First-principles data

According to HSE06 hybrid DFT, a neutral K-site vacancy in tetragonal ordered Cs1.5K0.5S [P-4m2] (relative to the pure elements, supercell of 24 atoms) (remark: doubtful: it includes the strain energy of another functional's geometry) has an E_form of 2.7 eV.
According to r2SCAN meta-GGA, Se replacing P (site 1 of 2) in monoclinic In6P2As3Sb [C2] (1 in every 6 substituted) (remark: doubtful) has a ΔE_sub of -0.2 eV.
At the HSE06 hybrid DFT level, the (110) surface of Cd2OS [Cmc21] (7.0 Å film) (remark: doubtful: the cells may differ in a second way, such as a distortion that only some of them made, so their differences needn't come from the stated change) shows a theoretical energy band gap of 2.3 eV.
According to DFT (PBEsol), orthorhombic HfTiNiSi2 [Pmc2_1] has an aggregate compressional wave velocity V_P of 6.267 km/s, a polycrystalline transverse sound velocity of 3.620 km/s and an elastic Debye temperature θ_D of 491.2 K.
At the HSE06 hybrid DFT level, the (11-20) surface of Sc2SiS [R-3m] (3.7 Å film) shows a theoretical lowest direct bandgap of 0.898 eV.
According to HSE06 hybrid DFT, Nb substituting for Ti (site 1 of 2) in Cu2Ti3O8 [C2/m] (1 in 6) (remark: not the ground state) has a theoretical largest spacing between adjacent energy levels near the Fermi level of 2.324 eV, a theoretical highest occupied to lowest unoccupied eigenvalue gap of 0.000 eV, a net spin magnetisation per cell of 3 μ_B and a largest local spin magnetic moment μ_spin of 0.720 μ_B.
At the MACE-MPA-0 (machine-learned potential) level, rhombohedral SnGe4S2Se3 [R3m] shows an arithmetic mean of the Voigt and Reuss shear moduli of 15.10 GPa, a VRH-averaged elastic modulus E of 39.32 GPa, a c11 of 77.15 GPa, a c12 of 25.86 GPa, a c13 of 26.59 GPa and a c33 of 28.35 GPa.
According to HSE06 hybrid DFT, trigonal AuAgCuIn(11-20) [P3m1] (thickness t = 8.9 Å) (remark: doubtful: it includes the strain energy of another functional's geometry) has a surface energy of 0.6 J/m^2.
According to r2SCAN+SOC, Nb4W5Mo [P4/mmm] has a density of states within about 0.2 eV of the Fermi energy of 0.485 states/eV per atom.
At the r2SCAN meta-GGA level, Al replacing Mg in rhombohedral MgCd3Zn2O6 [R3] (1 in every 4 substituted) shows an a-axis lattice constant of 5.832 Å, a c-axis lattice parameter of 16.96 Å, an average distance from the dopant site to its 4 nearest neighbors of 1.808 Å and a relative change in volume per atom of -0.454 %.
According to DFT (PBEsol), hexagonal ScAg3Zn2(10-10) [P6_3/mmc] (thickness t = 3.9 Å) (remark: doubtful) has a density of states within about 0.2 eV of the Fermi energy of 0.614 states/eV per atom.
At the DFT-LDA level, the neutral Nb self-interstitial in tetragonal KBa3Nb4O12 [P4/mmm] (relative to the pure elements, supercell of 40 atoms) (remark: doubtful: it includes the strain energy of another functional's geometry) shows an E_form of 5.7 eV.
According to PET-OMat-S (machine-learned potential), La substituting for Ba in BaPtZn [P63/mmc] (1 in 8) has a ΔE_sub of -0.5 eV.
According to HSE06 hybrid DFT, monoclinic Sr2Zr3O8 [C2/m] has an a-axis lattice constant of 11.85 Å, a cell length b of 6.561 Å, a c-axis lattice parameter of 5.481 Å, a density of 4.809 g/cm3, a mean nearest-neighbour distance of 2.133 Å and a β (conventional cell) of 110.8 deg.
At the r2SCAN+rVV10 level, a neutral Cl vacancy (site 1 of 2) in Na2SrSnCl6 [R3] (30-atom cell) shows a net spin magnetisation per cell of 1 μ_B and a largest local spin magnetic moment μ_spin of 0.303 μ_B.
According to r2SCAN meta-GGA, Cd replacing Ag (next to 6 Ag and 6 Pd) in tetragonal Pd4Ag5 [I4/mmm] (1 in every 15 substituted) (remark: doubtful) has a ΔE_sub of -0.8 eV.